the reaction Zr(N(CH3)2)* → Zr(CH3NCH2)* + H* on Si-terminated ZrSi2(021) (axes c < a < b) | r²SCAN+rVV10//rev-vdW-DF2 (remark: this method puts whole depositions too far uphill) | ΔE_rxn (species adsorbed separately): 0.19 eV
Ru (0001), bare, reaction C4H10O3P* + H2 → BuPO3H2 + H* at a full inhibitor layer of butylphosphonic acid (bound by BuPO3H2 → PC4H10O3* + ½ H2; 5.7 per nm²), surface cell area 1.57 nm² | RPBE//r²SCAN+rVV10 (remark: r2SCAN+rVV10 missed its lab check on layers' densities and losses; other bonds change too) | E(separated products) − E(separated reactants): -2.31 eV | byproduct desorption energy, E_des: -3.17 eV
dissociation of Ir(cyclo[CCHCHCHCH])(C2H4)2* into Ir(C2H4)2* and cyclo[CCHCHCHCH]* on Al/Ir-terminated IrAl(110) | r²SCAN+rVV10//rev-vdW-DF2 (remark: this method puts whole depositions too far uphill) | ΔE_rxn (species adsorbed separately): 0.56 eV
dissociation of adsorbed CH2OH into adsorbed HCHO and H on Rh(211) | optB88-vdW//rev-vdW-DF2 (remark: not checked against measurements) | ΔE_rxn (species adsorbed separately): -0.22 eV
a-Si3N4 with an areal density of 4.3 per nm² for NH2 and 4.3 per nm² for NH, reaction Ru(dmbd)(CO)3 → Ru(dmbd)(CO)2* + CO (Ru(dmbd)(CO)3 = tricarbonyl(2,3-dimethylbutadiene)ruthenium) at a full inhibitor layer of acetic acid (bound by AcOH + NH2* → C2H3O2* + NH3; 4.3 per nm²), less one molecule per cell,, surface cell area 1.16 nm² | r²SCAN+rVV10 (remark: not checked against measurements; its edge-sharing tetrahedra may be unusually reactive; one patch of a glass that a learned potential made; the slab has a lower form) | energy of the adsorbed products relative to the separated reactants: 0.49 eV
dissociation of adsorbed MoOI3 into adsorbed MoI3 and O on Mo(110) | r²SCAN+rVV10//rev-vdW-DF2 (remark: this method puts whole depositions too far uphill; a bond is so stretched that an adsorbate may be little more than its pieces) | ΔE_rxn (species adsorbed separately): -0.45 eV
CH3CH(ads) → CH3(ads) + CH(ads) on Mo3Si(110) with Si termination | optB88-vdW//rev-vdW-DF2 (remark: not checked against measurements) | ΔE_rxn (species adsorbed separately): 0.00 eV
Cu2O(100) slab with 5.6 bridge-bonded OH per nm² (native Cu oxide model), reaction O-H* + MoCl5 → O-MoCl4* + HCl at a full inhibitor layer of aniline (bound by aniline + OH* → C6H6N* + H2O; 4.2 per nm²), less one molecule per cell,, surface cell area 1.43 nm² | HSE06-D3(BJ)//r²SCAN+rVV10 (remark: not checked against measurements; its electronic state is in doubt) | E(separated products) − E(separated reactants): -1.00 eV
N(CH3)2_ads → CH3NCH2_ads + H_ads on silicon-terminated TaSi2(10-12) | r²SCAN+rVV10//rev-vdW-DF2 (remark: not checked against measurements) | ΔE_rxn (species adsorbed separately): 0.21 eV
reaction Al(CH3CH(CH2)CH3)2(dmap)* → Al(CH3CH(CH2)CH3)2* + dmap* on Al/Ni-terminated NiAl(110), dmap: 1-dimethylamino-2-propoxide | optB88-vdW//rev-vdW-DF2 (remark: this method puts whole depositions too far uphill) | ΔE_rxn (species adsorbed separately): 0.47 eV
Pt (111), bare, reaction Hf(NMe2)4 → C8H23HfN4* + H* (by C-H scission; Hf(NMe2)4 = tetrakis(dimethylamido)hafnium) at a full inhibitor layer of butanethiol (bound by BuSH → C4H9S* + ½ H2; 5.4 per nm²), surface cell area 1.67 nm² | r²SCAN+rVV10 (remark: not checked against measurements; a product has no bond to the surface, and might desorb; a surface atom is drawn up, over an unknown barrier) | energy of the adsorbed products relative to the separated reactants: 1.30 eV
dissociation of adsorbed CHCCHO into adsorbed CHCCO and H on Cu(111) | RPBE//rev-vdW-DF2 (remark: not checked against measurements) | ΔE_rxn (species adsorbed separately): 0.24 eV
CH2NH2(a) → CHNH2(a) + H(a) on TiN(100)-N/Ti | RPBE//rev-vdW-DF2 (remark: not checked against measurements) | ΔE_rxn (species adsorbed separately): 1.38 eV
SiO2(101) surface (α-cristobalite) bearing 4.9 OH/nm² as single silanols, reaction O-Sn(NMe2)3* + OH → O-Sn(NMe2)2(OH)* + NMe2 (ligand's substitution by a radical; following O-H* + Sn(NMe2)4 → O-Sn(NMe2)3* + HNMe2; the grafted Sn is bonded to one O of the surface), 1.63 nm² supercell | ωB97M-V//r²SCAN+rVV10 (remark: not checked against measurements) | E(separated products) − E(separated reactants): -1.20 eV | reaction energy ΔE, separated reactants → separated products, at the most favorable site found: -1.32 eV | energy of reaction from isolated reactants to adsorbed products, before any product desorbs: -1.83 eV | E_des (product): 0.63 eV
clean Si(001)-2×1, with its top layer of As, reaction N (adatom) + As (top layer) → N (top layer) + As (adatom) (an adatom's exchange into the top layer), 2.36 nm² cell | r²SCAN+rVV10 (remark: not checked against measurements) | ΔrE: -1.09 eV
the reaction CH* → C* + H* on Al-terminated γ-TiAl(110) | RPBE//rev-vdW-DF2 (remark: not checked against measurements) | ΔE_rxn (species adsorbed separately): 0.10 eV
reaction C6H6* → cyclo[CCHCHCHCHCH]* + H* on Si-terminated C49-TiSi2(021) (axes a < c < b) | optB88-vdW//rev-vdW-DF2 (remark: not checked against measurements) | ΔE_rxn (species adsorbed separately): -0.28 eV
reaction AlH2(acac)* → AlH(acac)* + H* on Ir(111), acac: acetylacetonate | r²SCAN+rVV10//rev-vdW-DF2 (remark: this method puts whole depositions too far uphill; a bond is so stretched that an adsorbate may be little more than its pieces) | ΔE_rxn (species adsorbed separately): -0.01 eV
the reaction W(CH3)* → W* + CH3* on W(110) | optB88-vdW//rev-vdW-DF2 (remark: this method puts whole depositions too far uphill) | ΔE_rxn (species adsorbed separately): -0.25 eV
a-Al2O3 (7.2 OH/nm²), reaction OH* + phenol → OPh* + H2O, surface cell area 1.11 nm² | ωB97M-V//r²SCAN+rVV10 (remark: not checked against measurements; one patch of a glass that a learned potential made; the slab has a lower form) | energy of the adsorbed products relative to the separated reactants: -0.81 eV
AlN(0001) with a mixed 3:1 NH2:NH3 termination, one group on every top Al atom, reaction N-H* + HfI4 → N-HfI3* + HI, surface cell area 1.00 nm² | r²SCAN+rVV10 (remark: not checked against measurements; the polar slab has an unscreened field) | E(separated products) − E(separated reactants): -1.10 eV
(110) face of silicon in which every outermost atom carries one hydrogen atom, reaction Si-H* + PH3 → Si-PH2* + H2, surface cell area 1.25 nm² | optB88-vdW//r²SCAN+rVV10 (remark: not checked against measurements) | energy of the adsorbed products relative to the separated reactants: -0.27 eV | E(separated products) − E(separated reactants): -0.21 eV | byproduct desorption energy, E_des: 0.06 eV
hydroxylated monoclinic ZrO2(-111), with 4.5 bridging OH per nm², reaction [C6H6N]* + MoCl5 → Cl* + [C6H6N]MoCl4* at a full inhibitor layer of aniline (bound by aniline + OH* → C6H6N* + H2O; 2.3 per nm²), 1.33 nm² cell | r²SCAN+rVV10 (remark: not checked against measurements; in the adsorbed product the ligand only bridges to the surface) | energy of the adsorbed products relative to the separated reactants: -1.91 eV
Mo(NH2)(CO)5* dissociation to Mo(CO)5* + NH2* on β-Mo2N(001) (Mo/N termination) | r²SCAN+rVV10//rev-vdW-DF2 (remark: this method puts whole depositions too far uphill) | ΔE_rxn (species adsorbed separately): -1.31 eV